- beta-silicon carbide, iron dopant on a silicon site (Fe$_{Si}$), total magnetic moment 3 μB for q = +1 and 4 μB for q = 0: DD-r²SCAN (remark: such values missed their lab check) luminescence band width at 0 K for capture of an electron by the defect with charge +1 0.36 eV, photoluminescence linewidth at 0 K for recombination of a valence-band hole with the defect in charge state 0 0.32 eV
- Re_W in a-W$_{36}$Si$_{14}$N$_{50}$, arithmetic mean over sites: RPBE on r²SCAN geometries (remark: not checked against measurements; a learned potential made the glass; some hops don't start from their lowest state; the electronic state varies in some hops; sites were chosen for an easy hop of the host's atom) activation energy of the vacancy hop relative to that of W itself (difference in barriers minus vacancy binding) 0.41 eV
- wurtzite AlN (P63mc), Mg on Al's site next to Y on Al's site, charge +1, spin 1, about C1 symmetry, nucleus: Mg with 4 N at 1.96 to 2.11 Å, part of the defect, 2.1 Å from the atom with the most spin: PBEsol on HSE06 geometries ²⁵Mg quadrupolar coupling constant C$_Q$ -12.1 MHz, site spin magnetisation (Voronoi-cell integration) 0.024 electrons
- the gas-phase dissociative electron attachment e⁻ + YCl3(py) → YCl2(py) + Cl⁻, py: pyridine: PBE0-D3(BJ)//ωB97X-D3(BJ) (remark: not checked against measurements) E$_{th}$ (thermochemical, 0 K) 1.64 eV
- m-zirconia, molybdenum dopant on a zirconium site (Mo$_{Zr}$), charge +1, spin 1/2, about C1 symmetry, nucleus: O with 1 Mo at 2.09 Å and 3 Zr at 2.19 to 2.34 Å, 2.09 Å from the atom with the most spin: hybrid DFT (HSE06) smallest-magnitude principal value of the ¹⁷O hyperfine tensor 4.48 MHz, ¹⁷O HFC principal value A$_{ii}$ (second largest in magnitude) 7.00 MHz, ¹⁷O HFC principal value A$_{ii}$ (greatest in magnitude) -11.1 MHz, core correction A$_{1c}$ to the ¹⁷O Fermi-contact hyperfine coupling 2.27 MHz
- interstitial H in amorphous Sn-Zn oxide (Sn:Zn = 2:1): HSE06 (relaxed in HSE06) (remark: a learned potential made the glass; not checked against measurements; some of its traps are shallow in r2SCAN, and may ionise in a larger cell) s.d. over sites of ΔE(hydride → OH next to two trapped electrons) for q = -1 0.59 eV
- gas-phase dissociative electron attachment e⁻ + TeMe(NiPr2) → Te(NiPr2)⁻ + CH3: ωB97M-V//ωB97X-D3(BJ) (remark: not checked against measurements) E$_{th}$ (thermochemical, 0 K) 0.54 eV
- CH$_3$CH(CH$_3$)NCHCH$_3$ adsorbate on the Co/Si-terminated CoSi$_2$(110) facet: rev-vdW-DF2 change in zero-point energy upon adsorption 0.05 eV, net Bader charge of the adsorbate -1.26 e, ΔΦ (after minus before adsorption) at one adsorbate per 1.21 nm² -0.59 eV, highest unscaled harmonic adsorbate frequency ω$_{max}$ 3028 cm⁻¹
- AlMe2(OiPr) adsorbed on hydroxylated β-Ga2O3(010), with 5.8 terminal OH and 5.8 bridging OH per nm², associative (non-dissociative) adsorption at 0.73 nm⁻²: r²SCAN+rVV10 (remark: a bond of the surface opens) net Bader charge of the adsorbate 0.14 e, vacuum energy level shift on adsorption 0.13 eV
- ordered Ga$_{0.25}$Al$_{0.75}$P (P-43m), copper dopant on an aluminum site (Cu$_{Al}$), chemically ordered alloy: r²SCAN with HSE06 band edges + a polaron self-interaction correction (remark: less sure for a partly filled d or f shell; this method missed its lab check) (-/2-) CTL above the VBM 1.41 eV, (-/2-) CTL below the CBM 0.90 eV
- gaseous MnI(CO)5, name: pentacarbonyliodomanganese: G0W0@ωB97X-D3(BJ)//ωB97X-D3(BJ) (remark: not checked against measurements) vertical ionization energy from occupied level 13 (counted from the HOMO, degenerate levels as one) 19.8 eV, vertical ionization energy from occupied level 14 (counted from the HOMO, degenerate levels as one) 20.6 eV, vertical ionization energy from occupied level 15 (counted from the HOMO, degenerate levels as one) 35.6 eV
- Li_Mo in a-Mo$_2$C, arithmetic mean over sites: RPBE on r²SCAN geometries (remark: not checked against measurements; a learned potential made the glass) substitution energy relative to bulk Li and bulk Mo 0.47 eV
- zinc-blende GaAs (F-43m), Mg on Ga's site next to interstitial H, charge -1, spin 1/2, about Cs symmetry, nucleus: Ga with 4 As at 2.41 to 2.47 Å, 4.86 Å from the atom with the most spin: PBEsol on HSE06 geometries (remark: this charge is never the stable one; not fully relaxed) site spin magnetisation (Voronoi-cell integration) 0.026 electrons
- thermal ALD of Rh on Rh(111) from Rh(hfac)(CO)2, then CH3CH2OH, doses: 10 Pa for 2 s then 100 Pa for 10 s, with 5 s purges, hfac: hexafluoroacetylacetonate: a mean-field microkinetic model on r²SCAN+rVV10//rev-vdW-DF2 (worse than guessing on published processes) (remark: this model missed its lab check; the model has no sink for the precursor's carbon, so any that stays limits growth; the slab's lower magnetic state isn't used; no growth of Rh, with solid C favoured; that may be false, as this functional puts deposition too far uphill) net Rh GPC at 400 °C 0.0076 atoms/nm²
- lead zirconate (PbZrO$_3$) (Pbam), interstitial manganese (Mn$_{i}$): r²SCAN with HSE06 band edges (remark: a lower state may be missing; less sure for a partly filled d or f shell; a charge may not be stable; the host's gap is unsure) (2+/+) CTL above the VBM 3.27 eV, (2+/+) CTL below the CBM 0.58 eV, (+/0) CTL above the VBM 3.46 eV, donor ionization energy (+/0) 0.39 eV, acceptor ionization energy (0/-) 3.51 eV, (0/-) CTL below the CBM 0.35 eV
- the reaction Al(CH3)3* → Al(CH3)2* + CH3* on Al-terminated RuAl(100) precovered with 1.9 dmbd per nm², 1.61 nm² cell, dmbd: 2,3-dimethylbutadiene: optB88-vdW//rev-vdW-DF2 (remark: this method puts whole depositions too far uphill; the program warned about an electronic state) reaction energy relative to isolated adsorbed species, without coadsorbate interactions -0.09 eV